ilmenite-type calcium stannate, silver-on-calcium substitution, 1 in every 8 substituted; r2SCAN meta-GGA; total magnetization of the cell: 1 μB; maximum local spin moment: 0.399 μB
Sn2InSbTe5 (Cmc2_1, #36), 2D form, 2 layers thick; rVV10; mean NN distance: 2.909 angstrom; out-of-plane distance between the outermost atoms: 23.66 angstrom; mean interlayer distance: 9.909 angstrom
HfTiN2 (P6_3/mmc, #194), neutral titanium antisite on the hafnium site, supercell size: 32 atoms; r2SCAN meta-GGA; average outward breathing displacement of the defect's nearest neighbours: -0.044 angstrom; maximum host-atom displacement: 0.044 angstrom
TiNi3Zn2 (P-3m1), Mg substituting for Zn (site 1 of 3), 1 in 12; r2SCAN meta-GGA; DOS within ~0.4 eV of E_F: 0.665 states/eV per atom
moncheite (platinum ditelluride), calcium-on-platinum substitution, 1 in every 18 substituted; MS-PBEl; DOS within ~0.4 eV of E_F: 0.355 states/eV per atom
ScNi6P4 (P-6m2, #187), neutral nickel-site vacancy (4-fold site), supercell size: 33 atoms; r2SCAN meta-GGA; average outward breathing displacement of the defect's nearest neighbours: -0.041 angstrom; maximum host-atom displacement: 0.106 angstrom
HfSnPtS6, Bi substituting for Pt in a sheet, 1 in 4; PET-OMat-S (machine-learned potential); energy of substitution: 0.95 eV
NbAu2 (P6/mmm, #191), tungsten-on-niobium substitution, 1 in every 9 substituted; DFT (PBEsol); DOS within ~0.4 eV of E_F: 0.432 states/eV per atom
Mg3ZnGa4 (P-1, #2); BEEF-vdW; DOS within ~0.4 eV of E_F: 0.362 states/eV per atom
Na2LiCoH6 (P-3m1), neutral O interstitial, 60-atom cell; DD-r2SCANH; theoretical largest gap near E_F: 5.950 eV; theoretical occupied-unoccupied gap: 5.950 eV
Zn5Se3Te2 (R3m, #160); r2SCAN+SOC; harmonic mean of the directional hole effective masses: 0.242 m0
InGaSe3 (Cmc2_1, #36), 2D form, 2 layers thick; rVV10; conduction-band effective mass: 0.12 m0
In3AlN3As (P3m1, #156); r2SCAN+rVV10; DOS within ~0.4 eV of E_F: 0.064 states/eV per atom
LaSc5Al4 (P4/mmm, #123); optB88-vdW; DOS within ~0.4 eV of E_F: 0.702 states/eV per atom
InSbSTe2 (Pm), sheet, 1 layer; HSEsol (remark: doubtful); electron affinity: 4.83 eV
L12 NbRh3, palladium-on-niobium substitution, 12.5% Pd-doped; r2SCAN meta-GGA; DOS within ~0.4 eV of E_F: 0.783 states/eV per atom
Zr6C2N (P4_2/mnm, #136), (101) slab, film 9.5 angstroms in thickness; HISS; theoretical E_g: 0.00 eV
Pt2CuIn4 (R-3m); DFT-LDA (remark: doubtful: it includes the strain energy of another functional's geometry); E_f: -0.24 eV/atom
AgSnBi (F-43m, #216), neutral tin self-interstitial, supercell size: 24 atoms; SCAN; DOS within ~0.4 eV of E_F: 0.353 states/eV per atom
Pd5SnSi (P4/mmm, #123), aluminum-on-silicon substitution, 1 in every 4 substituted; r2SCAN+SOC; DOS within ~0.4 eV of E_F: 0.220 states/eV per atom
AgCrTiS4 (P2/m), Ni substituting for Cr, 1 in 4; PET-OMat-S (machine-learned potential); energy of substitution: 1.40 eV
PtPd2Au (C2/m, #12); DFT (PBEsol); DOS within ~0.4 eV of E_F: 1.273 states/eV per atom
CaPd2P2 (P2/m, #10); r2SCAN meta-GGA; DOS within ~0.4 eV of E_F: 0.341 states/eV per atom
palladium metaarsenate (P-31m, #162), (11-20) slab, film 9.8 angstroms in thickness; PET-OMat-S (machine-learned potential); surface energy per unit area: 0.83 J m⁻²